Simulation summary

zirconium vanadium carbide ZrV<sub>2</sub>C<sub>3</sub> (I4/mmm, #139) by PET-OMat-S (machine-learned potential) => VRH shear modulus G 155.4 GPa, Hill Young's modulus E<sub>H</sub> 383.6 GPa, c<sub>11</sub> 461.2 GPa, c<sub>12</sub> 158.7 GPa, c<sub>13</sub> 111.3 GPa, c<sub>33</sub> 479.5 GPa
cubic PbF<sub>2</sub> by optB88-vdW => VRH shear modulus G 26.36 GPa, Hill Young's modulus E<sub>H</sub> 70.97 GPa, c<sub>11</sub> 112.2 GPa, c<sub>12</sub> 59.39 GPa, c<sub>44</sub> 26.34 GPa; vs measured: shear modulus 22.7 GPa (β), Young's modulus 60.6 GPa (β), C11 88.8 GPa (fluorite, single crystal), C12 47.2 GPa (cubic, single crystal, 300 K), C44 24.54 GPa (cubic, single crystal, 300 K)
GeSi3 (P-4m2) by GGA-PBEsol => VRH shear modulus G 59.38 GPa, Hill Young's modulus E<sub>H</sub> 145.4 GPa, c<sub>11</sub> 175.3 GPa, c<sub>12</sub> 30.94 GPa, c<sub>13</sub> 57.82 GPa
intermetallic TiAgAl<sub>2</sub> (P-6m2, #187) by PET-MAD-S 1.6 (machine-learned potential) => VRH shear modulus G 50.60 GPa, Hill Young's modulus E<sub>H</sub> 128.7 GPa, c<sub>11</sub> 144.8 GPa, c<sub>12</sub> 65.07 GPa, c<sub>13</sub> 59.55 GPa, c<sub>33</sub> 193.9 GPa
SiSn (P-6m2, #187), -2.4% isotropic strain within the (0001) plane by GGA-PBEsol => VRH shear modulus G 35.35 GPa, Hill Young's modulus E<sub>H</sub> 91.19 GPa, c<sub>11</sub> 128.2 GPa, c<sub>12</sub> 52.87 GPa, c<sub>13</sub> 35.55 GPa, c<sub>33</sub> 147.0 GPa
scandium yttrium gallium nitride ScYGaN<sub>3</sub> (P3m1, #156), lattice parameters set to ScInGaN<sub>3</sub> values by GGA-PBEsol => VRH shear modulus G 111.2 GPa, Hill Young's modulus E<sub>H</sub> 288.7 GPa, c<sub>11</sub> 412.9 GPa, c<sub>12</sub> 170.6 GPa, c<sub>13</sub> 135.2 GPa
B2 TaMo by PET-OMAD-S (machine-learned potential) => VRH shear modulus G 53.21 GPa, Hill Young's modulus E<sub>H</sub> 147.5 GPa, c<sub>11</sub> 315.0 GPa, c<sub>12</sub> 164.9 GPa, c<sub>44</sub> 42.16 GPa, Poisson's ratio (Voigt–Reuss–Hill average) 0.386
InBNP (P3m1, #156) by PET-OMAD-S (machine-learned potential) => VRH shear modulus G 65.23 GPa, Hill Young's modulus E<sub>H</sub> 167.9 GPa, c<sub>11</sub> 229.3 GPa, c<sub>12</sub> 72.80 GPa, c<sub>13</sub> 66.34 GPa, c<sub>33</sub> 325.1 GPa
rubidium mercury oxide Rb<sub>2</sub>HgO<sub>2</sub> (I4/mmm, #139) by PET-OMAD-S (machine-learned potential) => VRH shear modulus G 12.36 GPa, Hill Young's modulus E<sub>H</sub> 32.24 GPa, c<sub>11</sub> 35.44 GPa, c<sub>12</sub> 17.22 GPa, c<sub>13</sub> 20.39 GPa, c<sub>33</sub> 75.29 GPa
SnGe4C (I-4m2) by PET-OMAD-S (machine-learned potential) => VRH shear modulus G 31.51 GPa, Hill Young's modulus E<sub>H</sub> 83.39 GPa, c<sub>11</sub> 118.3 GPa, c<sub>12</sub> 55.91 GPa, c<sub>13</sub> 60.30 GPa, c<sub>33</sub> 118.5 GPa
LiIS3 (P63) by GGA-PBEsol => VRH shear modulus G 3.20 GPa, Hill Young's modulus E<sub>H</sub> 8.48 GPa, c<sub>11</sub> 14.95 GPa, c<sub>12</sub> 8.66 GPa, c<sub>13</sub> -0.72 GPa
intermetallic ZnLa (Pm-3m, #221) by MACE-MPA-0 (machine-learned potential) => VRH shear modulus G 21.91 GPa, Hill Young's modulus E<sub>H</sub> 56.32 GPa, c<sub>11</sub> 61.24 GPa, c<sub>12</sub> 35.02 GPa, c<sub>44</sub> 30.90 GPa, Poisson's ratio (Voigt–Reuss–Hill average) 0.285